crystal; space group; case; method; E_vac − E_CBM [eV]
ScTeI; Pmmn, no. 59; 2D form, 1L; rVV10; 4.54